DFT results

compound & space group & case & method & remark & result \\
\hline
monoclinic Ge1 Si1 & Cm & -1.6% biaxial strain in the (010) plane & MACE-MPA-0 (machine-learned potential) & - & strain energy E_s 5.828 meV/atom; half-trace of the in-plane stress tensor (compression negative) -2.735 GPa \\
monoclinic Al1 Ga2 N4 Sc1 & Pm & +2% uniaxial strain along [010] & DFT-PBE & - & strain energy E_s 3.407 meV/atom; uniaxial stress (tension positive) 4.492 GPa \\
trigonal As1 Ga1 In1 N1 & P3m1 & +2.4% biaxial strain in the (0001) plane, other dimensions held & PET-MAD-S 1.6 (machine-learned potential) & - & strain energy E_s 9.581 meV/atom; half-trace of the in-plane stress tensor (compression negative) 3.249 GPa \\
rutile-type silica & - & +3.6% shear strain between [001] and [100] & CHGNet 0.3.0 (machine-learned potential) & - & strain energy E_s 6.190 meV/atom; shear stress τ 6.875 GPa \\
monoclinic Ge3 N8 Si3 & C2 & -1% uniaxial strain along [100] & DFT-PBE & - & strain energy E_s 1.126 meV/atom; uniaxial stress (tension positive) -3.256 GPa \\
GeSi5C2 & R3m & +2% biaxial strain in the (0001) plane & DFT-PBEsol & doubtful & strain energy E_s 0.705 meV/atom \\
CsCl-type AgZn & - & +0.5% uniaxial strain along [111] & PET-OMAD-S (machine-learned potential) & - & strain energy E_s 0.178 meV/atom; uniaxial stress (tension positive) 0.753 GPa \\
epsilon-InSe & P-6m2 & -2.4% biaxial strain in the (0001) plane & PBE+D3(BJ) & - & strain energy E_s 8.401 meV/atom; half-trace of the in-plane stress tensor (compression negative) -1.983 GPa \\
tetragonal Hg4 Mg1 Se1 Te4 & I-4 & +1.5% uniaxial strain along [110], other dimensions held & DFT-PBE & - & strain energy E_s 1.113 meV/atom; uniaxial stress (tension positive) 0.756 GPa \\
orthorhombic La1 Na1 O6 Ru2 & Amm2 & +3% biaxial strain in the (001) plane & MACE-MPA-0 (machine-learned potential) & - & strain energy E_s 16.50 meV/atom; half-trace of the in-plane stress tensor (compression negative) 7.303 GPa \\
beta-H2CdO2 & - & -2.4% biaxial strain in the (0001) plane, other dimensions held & PBE+D3(BJ) & - & strain energy E_s 6.875 meV/atom; half-trace of the in-plane stress tensor (compression negative) -4.273 GPa \\
wurtzite indium phosphide & P63mc & -2% biaxial strain in the (11-20) plane & GFN1-xTB (tight binding) & - & strain energy E_s 7.646 meV/atom; half-trace of the in-plane stress tensor (compression negative) -2.293 GPa \\
rhombohedral Cl1 H1 Na2 & R-3m & +1% biaxial strain in the (10-10) plane & DFT-PBEsol & - & strain energy E_s 0.166 meV/atom; half-trace of the in-plane stress tensor (compression negative) 0.435 GPa \\
Ba3Ti2SnO9 & Cmm2 & +2.4% uniaxial strain along [010] & DFT-PBEsol & - & strain energy E_s 5.880 meV/atom; uniaxial stress (tension positive) 6.081 GPa \\
PtPdSi2 & Pmc21 & -1% biaxial strain in the (001) plane & SevenNet-0 (machine-learned potential) & - & strain energy E_s 1.582 meV/atom; half-trace of the in-plane stress tensor (compression negative) -1.651 GPa \\
monoclinic Al3 As5 In2 & C2 & -2% biaxial strain in the (001) plane & SevenNet-l3i5+D3(BJ) (machine-learned potential) & - & strain energy E_s 5.980 meV/atom; half-trace of the in-plane stress tensor (compression negative) -1.898 GPa \\
orthorhombic Ba2 O3 Pd1 & Immm & -1.5% biaxial strain in the (001) plane & MACE-MPA-0 (machine-learned potential) & - & strain energy E_s 3.601 meV/atom; half-trace of the in-plane stress tensor (compression negative) -2.196 GPa \\
cubic Ni1 Pt1 Si1 & F-43m & +3% biaxial strain in the (110) plane, other dimensions held & DFT-PBEsol & doubtful & strain energy E_s 30.31 meV/atom \\
monoclinic S1 Se2 Sn6 Te3 & C2/m & -1% biaxial strain in the (001) plane & DFT (LDA) & - & strain energy E_s 1.418 meV/atom; half-trace of the in-plane stress tensor (compression negative) -0.831 GPa \\
hafnium disulfide & - & 2D slab, +4% uniaxial strain along a shortest lattice vector, other dimensions held & DFT-PBEsol & - & strain energy E_s 14.22 meV/atom; in-plane uniaxial stress (+ tensile, − compressive) 3.017 N/m \\
tetragonal As3 Ga5 P2 & I-4m2 & -0.8% biaxial strain in the (001) plane & MACE-MPA-0 (machine-learned potential) & - & strain energy E_s 1.002 meV/atom; half-trace of the in-plane stress tensor (compression negative) -0.896 GPa \\
InGa5P5As & P3m1 & +1% uniaxial strain along [0001] & PET-MAD-S 1.6+D3(BJ) (machine-learned potential) & - & strain energy E_s 0.940 meV/atom; uniaxial stress (tension positive) 1.420 GPa \\
AgCu7O4 & P2/m & +1.5% biaxial strain in the (010) plane & DFT-PBEsol & - & strain energy E_s 1.340 meV/atom; half-trace of the in-plane stress tensor (compression negative) 1.179 GPa \\
Li9Ge4 & P63/mmc & +1.12% shear strain between [1-100] and [11-20] & PET-OMAD-S (machine-learned potential) & - & strain energy E_s 0.120 meV/atom; shear stress τ 0.235 GPa \\
monoclinic La2 Lu1 O6 Y1 & Pm & -1.2% uniaxial strain along [010] & SevenNet-0 (machine-learned potential) & - & strain energy E_s 0.495 meV/atom; uniaxial stress (tension positive) -0.811 GPa \\
CuPt-type InGaAs2 & - & +3.6% biaxial strain in the (0001) plane, other dimensions held & DFT-PBEsol & - & strain energy E_s 27.24 meV/atom; half-trace of the in-plane stress tensor (compression negative) 4.499 GPa \\
monoclinic Ba2 Bi1 S6 Sb1 & C2/m & +4.5% uniaxial strain along [100], other dimensions held & SevenNet-0 (machine-learned potential) & - & strain energy E_s 11.76 meV/atom; uniaxial stress (tension positive) 2.891 GPa \\
rhombohedral thallium bismuth sulfide & R-3m & +0.75% biaxial strain in the (0001) plane & PET-OMat-S (machine-learned potential) & - & strain energy E_s 0.566 meV/atom; half-trace of the in-plane stress tensor (compression negative) 0.449 GPa \\
SnBi4Te7 & P-3m1 & -1.5% biaxial strain in the (0001) plane & rev-vdW-DF2 & - & strain energy E_s 3.036 meV/atom; half-trace of the in-plane stress tensor (compression negative) -0.951 GPa \\
tetragonal Ba1 Ca1 F4 & P4/mmm & +2% biaxial strain in the (001) plane & DFT (LDA) & - & strain energy E_s 5.267 meV/atom; half-trace of the in-plane stress tensor (compression negative) 2.685 GPa \\
SnSi3 & R3m & -1.5% uniaxial strain along [0001] & GFN1-xTB (tight binding) & - & strain energy E_s 2.003 meV/atom; uniaxial stress (tension positive) -1.823 GPa \\
rhombohedral Al1 As4 Ga6 N3 & R3m & +2% biaxial strain in the (0001) plane & r²SCAN+D3(BJ) & - & strain energy E_s 8.423 meV/atom; half-trace of the in-plane stress tensor (compression negative) 3.720 GPa \\